Within r2SCAN, InNbO4 (space group No. 65) is found to have a computed minimum direct band gap of 2.53 eV.
Within r2SCAN, Cu2IrMg4 (space group No. 166) is found to have a density of states at the Fermi level of 0.41 per eV per atom.
Ba2NbO6Rh (space group No. 194) was studied in r2SCAN, where its energy separation between the two highest valence bands equals 0.00 eV.
Cl6CsNaTe (space group No. 149) was studied in r2SCAN+rVV10, where its energy separation between the two highest valence bands equals 0.83 eV.
LaNi4Sn2 (space group No. 140) was studied in r2SCAN, where its CIELAB lightness L* equals 73, its a* value equals 3, its color parameter b* equals -2 and its CIELAB chroma C* equals 4.
CsDyGeI6 (space group No. 149) was studied in r2SCAN+rVV10, where its principal EFG component Vzz at the Cs site equals -3.79 ×10²¹ V/m², its ηQ(Cs) equals 0.00, its magnitude of the Cs quadrupole coupling constant equals 0.314 MHz, its Cs NQR frequency ν_NQR (highest line) equals 0.067 MHz, its principal EFG component Vzz at the Ge site equals -0.64 ×10²¹ V/m² and its ηQ(Ge) equals 0.00.
BiCuF6 (space group No. 225) was studied in r2SCAN, where its Cu spin moment magnitude (with SOC) equals 1.11 μB.
Within r2SCAN, VAuZn (space group Cmcm) is found to have a density of states at the Fermi level of 0.55 per eV per atom.
Within r2SCAN, AlMnSc2 (space group No. 123) is found to have a magnetic moment per atom of 0.75 μ_B/atom.
Within r2SCAN+rVV10, Cl7Cs3Nb (space group No. 127) is found to have an electron DOS effective mass of 1.9 m_e, a conduction band effective density of states Nc at 300 K of 6.8e+19 cm⁻³, an energy separation to the next conduction band of the same spin of 0.00 eV, an exchange splitting between the conduction band minima of the two spin channels of 0.45 eV, a mh* of 18 m_e and a valence-band density-of-states effective mass of 8.8 m_e.
MnNi9Ga2 (space group P4/mmm) was studied in r2SCAN, where its density of states at the Fermi level equals 0.57 per eV per atom.
Within r2SCAN, BaScAsH2 (space group Cmcm) is found to have an energy separation between the two highest valence bands of 0.32 eV.